Calculated properties

At the r²SCAN+rVV10 level, Mo5VK2S6 [Pm] shows a density of 4.65 g/cm³, a cohesive energy of 4.89 eV/atom and a states at Fermi level of 0.20 per eV per atom.
At the r2SCAN meta-GGA level, Rh2BaH7 [Cmmm] shows a density of 6.20 g/cm³, an energy above competing phases of 14 meV/atom, a cohesive energy of 3.29 eV/atom and a states at Fermi level of 0.08 per eV per atom.
Experiment gives Mg2CaSb2 (P-3m1) a density of 3.95 g/cm³ (Al2CaSi2 type, direct density measurement). At the r2SCAN meta-GGA level, Mg2CaSb2 [P-3m1] shows a density of 3.87 g/cm³ and a cohesive energy of 3.01 eV/atom.
According to r2SCAN meta-GGA, ScTaOs2 [Fm-3m] has a density of 15.68 g/cm³, an energy above competing phases of -92 meV/atom, a cohesive energy of 7.66 eV/atom and a states at Fermi level of 0.09 per eV per atom.
At the r2SCAN meta-GGA level, RaLiF3 [Pm-3m] shows a density of 7.12 g/cm³, an energy above competing phases of -24 meV/atom and a cohesive energy of 4.87 eV/atom.
According to r²SCAN+rVV10, ZnC2N3 [C2/m] has a density of 2.12 g/cm³, an energy above competing phases of 410 meV/atom and a cohesive energy of 4.96 eV/atom.
According to r2SCAN meta-GGA, ThCu2P2 [Pnma] has a density of 8.18 g/cm³, a cohesive energy of 5.00 eV/atom and a states at Fermi level of 0.092 per eV per atom.
At the r²SCAN+rVV10 level, Tl2I3Br [P4/mmm] shows a density of 6.01 g/cm³, an energy above competing phases of 31 meV/atom and a cohesive energy of 2.30 eV/atom.
At the r²SCAN+rVV10 level, Ge2Cl3F [Cm] shows a density of 2.91 g/cm³, an energy above competing phases of 75 meV/atom and a cohesive energy of 3.36 eV/atom.
At the rev-vdW-DF2 level, Hg3TeF6 [R-3] shows a density of 7.33 g/cm³.
At the r2SCAN meta-GGA level, K2BiScO4 [C2/m] shows a density of 5.31 g/cm³ and a cohesive energy of 4.60 eV/atom.
According to r2SCAN meta-GGA, IrSI [F-43m] has a density of 7.48 g/cm³, an energy above competing phases of 61 meV/atom and a cohesive energy of 4.10 eV/atom.
Measurements on PdS (P42/m) find a density of 6.7 g/cm³ (300 K) and a cohesive energy of 724 kJ/mol (heats of formation). According to r²SCAN+rVV10, palladium sulfide (PdS) [P42/mmc] has a density of 6.18 g/cm³, an energy above competing phases of 25 meV/atom and a cohesive energy of 4.21 eV/atom.
According to r2SCAN meta-GGA, AlKS2 [I-42d] has a density of 2.16 g/cm³, an energy above competing phases of 54 meV/atom and a cohesive energy of 4.06 eV/atom.
According to r²SCAN+rVV10, magnesium bromide chloride (MgBrCl) [P3m1] has a density of 3.19 g/cm³, an energy above competing phases of 11 meV/atom and a cohesive energy of 3.49 eV/atom.
According to r²SCAN+rVV10, Ti2CdSi2N5 [R-3m] has a density of 4.80 g/cm³, a cohesive energy of 5.85 eV/atom and a states at Fermi level of 0.18 per eV per atom.